- Ba2CuO2Br (R-3m), (10-14)-oriented surface: r²SCAN surface energy 0.39 J/m²
- SrCaMgTeO6 (Pc), (111)-oriented surface: r²SCAN surface energy 1.44 J/m²
- NaZnPO4 (sodium zinc phosphate) (P21/c), (100)-oriented surface: r2SCAN+rVV10 surface energy 0.66 J/m²
- In3SbTe2 (Immm), (011) surface: RPBE surface energy 0.16 J/m²
- BaZn(SeO3)2 (P21/c), (001) surface: r2SCAN+rVV10 surface energy 0.53 J/m²
- CeIrZn2 (Cmcm), (130)-oriented surface: r²SCAN surface energy 1.36 J/m²
- Fe5Pt (Cmmm), (130)-oriented surface: r²SCAN surface energy 2.47 J/m²
- La4GeSe3 (I4/mmm), (100)-oriented surface: r²SCAN surface energy 0.61 J/m²